Ca5Mg4Ga (P4/mmm) was studied in DFT (r2SCAN), where its cell volume per atom equals 29.7 Å^3/atom.
Within r2SCAN+rVV10, KGdAu2Sb2 (P-3m1) is found to have a cell volume per atom of 27.7 Å^3/atom.